Formula & Case & Method & Remark & Result \\
\hline
P2O5-SiO2 glass with an atomic ratio Si:P of 8:1 (model composition Si32P4O74) & one HCl molecule, at the bottleneck of one simulation cell, within a ring of 9 Si, 1 P and 10 O, centered 2.14 Å from the nearest atom of the unperturbed glass, shortest contact H···O 2.06 Å & r2SCAN+rVV10 & not checked against measurements; the glass is a bond-switching model; for the intact gas, which may also react with the glass; a lower path may be missing & barrier to permeation (highest point of the easiest path through the glass, relative to the free gas) 1.09 eV; barrier to diffusion (highest point of the easiest path through the glass, relative to the lowest site) 1.58 eV; zero-point correction to the barrier to permeation 0.05 eV \\
amorphous GeS2 & one Ar atom, at one cell's bottleneck, in a ring of 9 Ge and 9 S atoms, centred 2.43 Å from the nearest atom of the undisturbed glass, closest contact Ar to S 3.12 Å & r2SCAN on r2SCAN+rVV10 geometries & not checked against measurements; a learned potential made the glass; the top is approximate, as no saddle converged & barrier to permeation (highest point of the easiest path through the glass, relative to the free gas) 0.54 eV; barrier to diffusion (highest point of the easiest path through the glass, relative to the lowest site) 0.63 eV \\
porous organosilicate glass (SiCOH) with a CH3:Si ratio of 2:3 (Si27C18O45H54 model) & one Ar atom, at the bottleneck of one simulation cell, centered 2.81 Å from the nearest atom of the unperturbed glass, shortest guest–host contact Ar···H 2.88 Å & r2SCAN+rVV10 & not checked against measurements; the glass is a bond-switching model; the top is approximate, as no saddle converged & barrier to permeation (highest point of the easiest path through the glass, relative to the free gas) -0.11 eV; barrier to diffusion (highest point of the easiest path through the glass, relative to the lowest site) 0.08 eV; zero-point correction to the barrier to permeation 0.01 eV \\
amorphous silicon oxyfluoride (SiOF) whose F atomic fraction is 7% (represented by Si36F8O68) & one NO molecule & r2SCAN+rVV10 & not checked against measurements; the glass is a bond-switching model; the search can miss sites where the gas takes an electron or reacts; in some cells a lower path may be missing & barrier to permeation (highest point of the easiest path through the glass, relative to the free gas, median over 5 cells) 0.30 eV; barrier to permeation with zero-point energy (highest point of the easiest path through the glass, relative to the free gas, median over 5 cells) 0.35 eV; barrier to diffusion (highest point of the easiest path through the glass, relative to the lowest site, median over 5 cells) 0.63 eV; barrier to diffusion with zero-point energy (highest point of the easiest path through the glass, relative to the lowest site, median over 5 cells) 0.65 eV \\
AlN glass & one Ar atom, bottleneck geometry for a single cell: centre to nearest atom of the empty glass 1.68 Å, ring composition 5 Al and 5 N, shortest guest–glass separation Ar···N 2.36 Å & r2SCAN+rVV10 & not checked against measurements; a learned potential made the glass; bonds of the glass change; a lower path may be missing & barrier to permeation (highest point of the easiest path through the glass, relative to the free gas) 7.47 eV; barrier to diffusion (highest point of the easiest path through the glass, relative to the lowest site) 4.12 eV; zero-point correction to the barrier to permeation 0.04 eV \\
methylated silica glass (SiCOH) with equal numbers of methyl groups and Si atoms (simulation cell Si22C22O33H66) & one CH4 molecule, closest guest–host pair H···H at 2.08 Å, in one cell's bottleneck centred 1.76 Å from the nearest atom of the glass without the guest & r2SCAN on r2SCAN+rVV10 geometries & not checked against measurements; the glass is a bond-switching model; the gas only turns or shifts at the saddle; a lower path may be missing; the top is approximate, as no saddle converged & barrier to permeation (highest point of the easiest path through the glass, relative to the free gas) 0.80 eV; barrier to diffusion (highest point of the easiest path through the glass, relative to the lowest site) 0.80 eV \\
a-SiCN:H with 39 at.% H (modeled as Si36N22C28H54) & one CO2 molecule, bottleneck in one cell, ring of 13 Si + 10 C + 3 N, center 1.98 Å from the closest atom of the pristine glass, closest contact d(O–H) = 2.27 Å & PBE0-D3(BJ) on r2SCAN+rVV10 geometries & not checked against measurements; the glass is a bond-switching model; for the intact gas, which may also react with the glass & barrier to permeation (highest point of the easiest path through the glass, relative to the free gas) 0.22 eV; barrier to diffusion (highest point of the easiest path through the glass, relative to the lowest site) 0.65 eV \\
amorphous Si4O5N2 & one HF molecule, at one cell's bottleneck, in a ring of 8 Si, 1 N and 7 O atoms, centred 2.34 Å from the nearest atom of the undisturbed glass, closest contact H to O 1.80 Å & r2SCAN+rVV10 & not checked against measurements; a learned potential made the glass; for the intact gas, which may also react with the glass; one of the path's saddles is unconfirmed, so the barrier may be too low; the top is approximate, as no saddle converged & barrier to permeation (highest point of the easiest path through the glass, relative to the free gas) -0.04 eV; barrier to diffusion (highest point of the easiest path through the glass, relative to the lowest site) 0.56 eV; zero-point correction to the barrier to permeation 0.07 eV \\